Calculated properties

the product complex of the gas-phase abstraction Ti(N(CH3)2)3Cp + OH → Ti(CH3NCH2)(N(CH3)2)2Cp + H2O, doublet / PBE0-D3(BJ)//ωB97X-D3(BJ) (remark: not checked against measurements) / enthalpy at 298 K relative to the separated reactants: -183.1 kJ/mol
the reactant complex of the gas-phase protolysis In(CH3)3 + HN(CH3)2 → In(N(CH3)2)(CH3)2 + CH4, singlet / PW6B95-D3(BJ)//ωB97X-D3(BJ) (remark: not checked against measurements) / enthalpy at 298 K relative to the separated reactants: -69.1 kJ/mol
reactant complex of the gas-phase ligand exchange Ir(Me-amd)(CO)2 + Zn(C2H5)2 → Ir(C2H5)(CO)2 + Zn(Me-amd)(C2H5), singlet; Me-amd: N,N'-dimethylacetamidinate / PW6B95-D3(BJ)//ωB97X-D3(BJ) (remark: not checked against measurements) / enthalpy at 298 K relative to the separated reactants: -45.5 kJ/mol
reactant complex of the gas-phase oxidative addition MoCp(CO)(NO) + HBr → MoHCpBr(CO)(NO), multiplicity: singlet / ωB97M-V//ωB97X-D3(BJ) (ωB97X-V for some structures) (remark: not checked against measurements) / enthalpy at 298 K relative to the separated reactants: -78.3 kJ/mol
the reactant complex of the gas-phase ligand exchange Sn(CH3)4 + AlCl3 → Sn(CH3)3Cl + Al(CH3)Cl2, singlet / ωB97M-V//ωB97X-D3(BJ) (remark: not checked against measurements) / enthalpy at 298 K relative to the separated reactants: -44.9 kJ/mol
the reactant complex of the gas-phase protolysis MnCp2 + CH3C(O)OH → Mn(CH3C(O)O)Cp + CpH, sextet / r2SCAN-D4//ωB97X-D3(BJ) (remark: not checked against measurements; a ground state's spin is unsure) / enthalpy at 298 K relative to the separated reactants: -36.7 kJ/mol
entrance-channel complex of the gas-phase MoF5 + HCOOH → Mo(HCOO)F4 + HF protolysis, spin-1/2 state / ωB97M-V//ωB97X-D3(BJ) (remark: not checked against measurements) / enthalpy at 298 K relative to the separated reactants: -114.3 kJ/mol
post-reactive complex in the gas-phase abstraction reaction of RhH(PF3)4 with NH2 to give Rh(PF3)4 and NH3, spin-1/2 state / r2SCAN-D4//ωB97X-D3(BJ) (remark: not checked against measurements) / enthalpy at 298 K relative to the separated reactants: -158.2 kJ/mol
the reactant complex of the gas-phase ligand exchange RhF6 + SiCl4 → RhClF5 + SiCl3F, quartet / PW6B95-D3(BJ)//ωB97X-D3(BJ) (remark: not checked against measurements) / enthalpy at 298 K relative to the separated reactants: -64.1 kJ/mol
pre-reaction complex of the gas-phase ligand exchange ReF6 + Al(C2H5)3 → Re(C2H5)F5 + Al(C2H5)2F, spin-1/2 state / ωB97M-V//ωB97X-D3(BJ) (remark: not checked against measurements; strong spin-orbit coupling is left out) / enthalpy at 298 K relative to the separated reactants: -21.4 kJ/mol
the reactant complex of the gas-phase protolysis In(OH)F2 + H2O → In(OH)2F + HF, singlet / r2SCAN-D4//ωB97X-D3(BJ) (remark: not checked against measurements) / enthalpy at 298 K relative to the separated reactants: -89.3 kJ/mol
the reactant complex of the gas-phase ligand exchange Ni(CH2CHCH2)Cp + In(CH3)3 → Ni(CH3)Cp + In(CH2CHCH2)(CH3)2, singlet / PW6B95-D3(BJ)//ωB97X-D3(BJ) (remark: not checked against measurements) / enthalpy at 298 K relative to the separated reactants: -33.8 kJ/mol